Calculated properties

single H substituting for one O in amorphous In–W oxide of composition In:W = 14:1, mean value over the sites
functional: hybrid DFT (HSE06)
remark: a learned potential made the glass; not checked against measurements; leaves out levels buried in the valence band, so may be too shallow; some of its traps are shallow in r2SCAN, and may ionise in a larger cell
filled Kohn-Sham defect level relative to the conduction band minimum (charge -1): -0.56 eV

diamond cubic Si in Fd-3m, Au on Si's site next to interstitial Si, net spin 0 μB at charge +1 and 1 μB at charge 0
functional: DFT (r2SCAN)
remark: it has rearranged away from the named sites; one charge is never the lowest (negative U); other motions may carry the capture; one vibration describes it poorly; from an extrapolated curve; such barriers missed their lab check, and real ones can be far lower
Marcus capture barrier (hole capture at charge 0): 0.46 eV

amorphous multicomponent oxide with In, Ga and Zn cations in a mole ratio of 1:1:4, Ga atom (with a share of the trapped electrons; neighbours O at 1.93, 2.01, 2.01 and 2.08 Å; nearest metal Ga at 2.65 Å; 1.6 Å from the defect) at an O vacancy (charge 0; the missing O was bonded to 2 Ga and 2 Zn; nearest metals Ga at 1.5 Å, Ga at 1.6 Å, Zn at 2.5 Å, Zn at 2.8 Å and Zn at 3.3 Å)
functional: r²SCAN ΔSCF
remark: not checked against measurements; a learned potential made the glass; includes a lasting rearrangement of the glass
core-level Ga 2p binding-energy shift (relative to its element's mean in the defect-free film): -0.16 eV

clean Ru(0001), ordered monolayer of C6H6O (R-OH → RO* + ½ H2, R = phenyl), packing density 3.17 molecules/nm², 1 per supercell
functional: BEEF-vdW on rev-vdW-DF2 geometries
remark: this kind of calculation missed its lab check; such changes were mostly too negative; a ring has leant over, and binds through its carbons
change in work function on coating: -1.23 eV

aluminium in Fm3̄m, Nb_Al at the 1/2⟨110⟩ edge dislocation, b = 1/2⟨110⟩, line direction ⟨112⟩, slip plane (111), defect spacing of 9.8 Å along the line
functional: r²SCAN on PBEsol geometries
remark: this method missed its lab check; only the best place tried, as it's hardly bound or is repelled
binding energy to the dislocation (positive if they attract): -0.03 eV

non-crystalline SiO₂ bearing 4.1 surface OH groups per nm², reaction O-H* + O-As(NMe2)2* → (O)2As(NMe2)* + HNMe2 (later ligand exchange; following O-H* + As(NMe2)3 → O-As(NMe2)2* + HNMe2; the grafted As is bonded to one O of the surface), computational cell spanning 1.45 nm^2
functional: RPBE//r²SCAN+rVV10
remark: r2SCAN+rVV10 missed its lab check on barriers; a lower path may exist; one patch of a glass that a learned potential made; the saddle covers only part of the step
activation barrier: 0.71 eV
reverse barrier (from the adsorbed products): 0.60 eV

indium gallium oxide (amorphous, 1 In per 1 Ga), Ga atom (bonded to 4 O at 1.83 to 1.95 Å), pristine structure from quench run 5
functional: DFT (r2SCAN)
remark: such values missed their lab check; a learned potential made the glass
quadrupole coupling C_Q of ⁷¹Ga: -26.0 MHz
field-gradient asymmetry η: 0.85

the aqueous cleavage of the Si-O bond of Si(CH3)3-OH (a cluster model of a low-k organosilicate) by water (helped by H3PO4), 3 further explicit waters, etchant at 1 mol/L, associative path
functional: LC-ωPBE-D3(BJ)/SMD//B3LYP-D4
remark: this method missed its lab check
Gibbs energy barrier at 25 °C (largest rise from the reactants or any minimum reached first): 78.4 kJ/mol
log10 of the Eyring rate per bond in s⁻¹ (25 °C, 1 mol/L of etchant): -0.9

polar Pca2_1 HfO₂(001) slab between the B faces of two TiB₂(0001) electrodes shorted together, film: 8 cation layers, single domain, electrodes: AlB₂-type TiB₂ strained to film, interfaces: abrupt, polarization reference: cubic fluorite
functional: r²SCAN+rVV10
remark: the same calculation in HSE06 missed its lab check
hole barrier (interface that the polarization points toward): 1.85 eV

clean C54-TiSi₂(001), surface Ti atom (bonded to H and 7 Si, and to Si of the adsorbate; 0.1 Å above the adsorbate-free surface's top heavy atom) beside intact adsorbed SiH3Cl, adsorbate coverage of 0.64 per nm²
functional: r²SCAN on r²SCAN+rVV10 geometries
remark: the thin slab distorts; the surface is metastable, as it has a lower form; at best metastable, as a reacted form is lower
Bader charge of Ti (ground state): 1.30 e
Bader charge of Ti (with the core hole, counting its charge): 0.90 e

aqueous cleavage of the Si-Cl bond of Si(SiH3)3-Cl (a cluster model of silicon after a halogen's etch) by HO2⁻ (keeping its O-O bond), 3 additional explicit water molecules, 1 M etchant, associative pathway, not the lowest path found
functional: LC-ωPBE-D3(BJ)/SMD//B3LYP-D4
remark: this method missed its lab check; rough, as a constrained structure stands in for a saddle
Gibbs energy barrier at 25 °C (largest rise from the reactants or any minimum reached first): 26.4 kJ/mol

NiSi in Pnma, Be migration by the vacancy mechanism, on Si's site, paired with a vacancy of Si, axes b < a < c
functional: DFT (r2SCAN)
Bader charge of Be (in the lowest state): 1.50 e
magnetic moment of Be (in the lowest state): 0 μB
relaxation volume (in the lowest state): -9.2 Å³
shortest Be-Ni distance (in the lowest state): 2.26 Å
shortest Be-Si distance (in the lowest state): 2.55 Å

gaseous SeO2F, name: fluorodioxoselenium
functional: binary-encounter-Bethe (BEB) theory on Hartree-Fock orbitals with an ωB97M-V threshold
remark: this method missed its lab check; its ionization threshold is unsure
peak total electron-impact ionization cross section: 6.09 Å²

aqueous conversion of [Cu(C5H7O2)2]⁻ (distorted trigonal planar, singlet, ligand bound by 1 C and 2 carbonyl O) to [Cu(C5H7O2)2(H2O)]⁻ (seesaw, singlet, ligand bound by 3 carbonyl O), balanced by liquid water; ligand, in any protonation state: acetylacetonate
functional: ωB97M-V/SMD//B3LYP-D4 with no outer waters
remark: not checked against measurements
standard Gibbs energy change at 25 °C: 30.3 kJ/mol

molybdenite (moly disulfide) in P6₃/mmc, Ti_Mo-O_S complex, 2H polytype, at the measured lattice, charge -1, Cs symmetry, local vibrational mode: the 3rd highest of 3, mostly of atoms other than the defect's O, in a phonon gap
functional: DFT (r2SCAN)
remark: its lab check passed, but had no case like this
harmonic wavenumber: 267 cm-1

near-interface N_O in an a-HfO₂/a-InGaZn₄O₇ stack, 2.8 Å from interface 2 in a-HfO₂, coordinated by 3 Hf and 1 Zn
functional: hybrid DFT (HSE06)
remark: one site in one model
net spin moment (charge state +1): 0.00 μB
length of the N atom's shortest bond, to O (charge state +1): 1.481 Å
intrinsic atomic orbital (IAO) charge of the N atom (charge state +1): -0.76 e